Calculated properties

| crystal | space group | case | method | remark | quadrupole coupling eQVzz/h of ¹¹⁵In [MHz] | field-gradient asymmetry η |
|---|---|---|---|---|---|---|
| bixbyite In2O3 | Ia-3 | Os on In's site, charge +3, spin 1, on the In site with 6 O at a mean 2.19 Å, about C2 symmetry, nucleus: In with 6 O at 2.08 to 2.43 Å, 3.43 Å from the atom with the most spin, mean of 2 alike | HSE06 | the sign means little, as η is near 1 | -64.1 | 0.92 |